According to DFT-HSE06, Os incorporated on the Si sublattice (Os_Si) in α-quartz SiO2 (space group P3_221, no. 154) (total magnetic moment 1 μB for q = +1 and 0 μB for q = 0) (remark: the spin is unsure) has a ΔQ (+1/0) of 3.31 amu^½ Å and a maximum atomic displacement between charge states +1 and 0 of 0.27 Å.
According to HISS, Cr incorporated on the Ga sublattice (Cr_Ga) in wurtzite GaN (space group P6_3mc, no. 186) (total magnetic moment 3 μB for q = 0 and 4 μB for q = -1) has a ΔQ (0/-1) of 1.29 amu^½ Å and a maximum atomic displacement between charge states 0 and -1 of 0.16 Å.
According to HISS, Mg on Si's site next to a vacancy of N in β-Si3N4 (space group P63/m) (on the N site with 3 Si neighbours at a mean 1.73 Å, net spin 0 μB at charge +1 and 1 μB at charge 0) (remark: one charge is never the lowest (negative U)) has a ΔQ (+1/0) of 3.59 amu^½ Å and a maximum atomic displacement between charge states +1 and 0 of 0.55 Å.
According to DFT-HSE06, Se incorporated on the O sublattice (Se_O) in monoclinic HfO2 (at the O site with 3 Hf neighbors (average distance 2.08 Å), spin moment 1 μB in the +1 charge state and 0 μB in the 0 charge state) (remark: it has rearranged away from the named sites; one charge is never the lowest (negative U)) has a ΔQ (+1/0) of 3.21 amu^½ Å and a maximum atomic displacement between charge states +1 and 0 of 0.25 Å.